DFT results

trigonal Sm2O2S(01-11)/hexagonal GaN(11-20) was studied in r2SCAN+rVV10, where its interface separation energy equals 1.41 J m⁻², its minimum atom–atom distance between film and substrate equals 1.93 angstrom and its interface dipole potential equals -1.16 eV.

6H SiC(0001)B/zircon-type CaCrO4(110) was studied in r2SCAN+rVV10, where its interface separation energy equals 3.08 J m⁻², its minimum atom–atom distance between film and substrate equals 1.79 angstrom and its interface dipole potential equals 0.935 eV.

hexagonal Mn3Ge(20-21) surface (#194) was studied in DFT (r2SCAN), where its surface energy equals 1.32 J m⁻².

Within r2SCAN+rVV10, face-centered cubic Al(111)/columbite-type MgNb2O6(010) (remark: this method failed a lab check: work of separation) is found to have an interface separation energy of 1.08 J m⁻².

Within r2SCAN+rVV10 with HSE06 band edges, hexagonal LiPd(0001) on rhombohedral B(10-11), fit 2 (remark: this method failed a lab check: a barrier's change between two metals on one substrate) is found to have a φ_Bn of 1.72 eV and a φ_Bp of 0.331 eV.

Ti3InC2 MAX phase was studied in DFT (r2SCAN), where its magnetic moment equals 0.00 μ_B/atom.

Within r2SCAN with HSE06 band edges, Y3Ge5/Ge(110) is found to have a φ_Bn of 0.693 eV and a φ_Bp of -0.0399 eV.

Hf3SnO8 (#3) was studied in DFT (r2SCAN), where its density equals 8.90 g/cc, its energy relative to competing phases equals 34 meV/atom and its cohesive energy equals 7.04 eV per atom.

an α-CaF2(111)/hexagonal LaBr3(10-10) stack was studied in r2SCAN+rVV10 with HSE06 band edges, where its valence band step from LaBr3 to CaF2 equals -1.74 eV and its conduction band step from LaBr3 to CaF2 equals 3.35 eV.

face-centered cubic Au(111)/orthorhombic BiVO4(010), fit 2 was studied in r2SCAN+rVV10, where its minimum atom–atom distance between film and substrate equals 2.39 angstrom and its interface dipole potential equals 0.0134 eV.

a B3 AlSb(110)/rhombohedral CuInO2(01-12) stack was studied in r2SCAN+rVV10 with HSE06 band edges, where its valence band step from CuInO2 to AlSb equals 1.42 eV and its conduction band step from CuInO2 to AlSb equals 1.29 eV.

Fd-3m Si(111) on Fm-3m LiF(100), fit 2 was studied in r2SCAN+rVV10 with HSE06 band edges, where its valence band step from LiF to Si equals 5.81 eV and its conduction band step from LiF to Si equals -4.93 eV.

Within DFT (r2SCAN), Ga on Ge(001) is found to have a γ_int of 0.726 J m⁻².

Within r2SCAN+rVV10 with HSE06 band edges, monolayer MoSe2 on Cu(111) (remark: this method failed a lab check: a barrier's change between two contacts, against spectra) is found to have a φ_Bn of 0.588 eV and a φ_Bp of 1.22 eV.

Within r2SCAN+rVV10, P-62m Pd2Ge(10-11) on Fm-3m TaN(100), fit 2 is found to have an interface separation energy of 1.95 J m⁻², a minimum atom–atom distance between film and substrate of 2.19 angstrom and a work function of Pd2Ge minus that of TaN of 1.49 eV.

orthorhombic Ba2ZnSb2(110)/tetragonal CuGaSe2(101) was studied in r2SCAN+rVV10, where its interface separation energy equals 0.725 J m⁻², its minimum atom–atom distance between film and substrate equals 2.47 angstrom and its interface dipole potential equals -1.62 eV.